Simulation summary

trigonal Sr₂CN₂H₂ (P3̄m1, no. 164) / hybrid DFT (HSE06) / calculated energy gap: 4.15 eV
monoclinic C₂H₆Se₆ (P2₁/c, no. 14) / rVV10 / calculated energy gap: 0.35 eV
trigonal Sn₄Zn₄S₇Se (P3m1, no. 156), constrained to the Pb₄Zn₄S₇Se lattice / r2SCAN+rVV10 / calculated energy gap: 0.00 eV
tetragonal NbVAu₈Ag₂ (P4/mmm, no. 123) / r2SCAN-L / calculated energy gap: 0.00 eV
rhombohedral Rb₃SbF₆ (R3, no. 146), biaxially strained by +1% in the (0001) plane / hybrid DFT (HSE06) / calculated energy gap: 5.74 eV
rhombohedral SrCd₂Au₂Al₂ (R3̄m, no. 166) / optB88-vdW / calculated energy gap: 0.00 eV
cubic Ta₃WC₄ (Pm3̄m, no. 221) / hybrid DFT (HSE06) / calculated energy gap: 0.00 eV
monoclinic C₂H₈MgN₂O₄S₂ (P2₁/c, no. 14), at 8 GPa / r2SCAN50 / calculated energy gap: 7.78 eV
monoclinic Ba₂SiO₄ (P2₁/m, no. 11), biaxially strained by -2.4% in the (100) plane / DFT (LDA) / calculated energy gap: 4.40 eV
C10H12N4O5Te (P1) / TASK / calculated energy gap: 3.49 eV
trigonal Hf₃TiC₂Te₂ (P3̄m1, no. 164) / DFT (LDA) / calculated energy gap: 0.00 eV
orthorhombic Ge₂Si₃C₇ (Amm2, no. 38) / rev-vdW-DF2 / calculated energy gap: 0.00 eV
orthorhombic CrCu₅ (Cmmm, no. 65) / DFT (LDA) / calculated energy gap: 0.00 eV
Ba3Ag3Cd2InGe6 (F222), +1.12% shear strain between [010] and [100] / DFT-PBEsol / calculated energy gap: 0.00 eV
ZrMn2Ga3 (P4/mmm) / DFT (r2SCAN) / calculated energy gap: 0.00 eV
tetragonal Ti₂Nb₂MoNi (P4mm, no. 99), +3% (110) biaxial strain, out-of-plane dimension fixed / DFT-PBEsol / calculated energy gap: 0.00 eV